Crystal & Symmetry & System & Theory & Remark & Calculated band gap [eV] \\
\hline
CrAuPd$_{6}$ & No. 123 & - & PBEsol+DMFT & not the ground state & 0.00 \\
Nb$_{2}$SnReSe$_{8}$ & No. 8 & +2.25% uniaxial strain along [010] & r2SCAN+rVV10 & - & 0.00 \\